Calculated properties

gaseous HfCl3(OtBu), name: (tert-butoxo)trichlorohafnium; ωB97X-D3(BJ); vibrational zero-point energy: 3.535 eV
gaseous La(tBu)Cl2⁻, doublet, anion of: (tert-butyl)dichlorolanthanum; ωB97X-D3(BJ); vibrational zero-point energy: 3.277 eV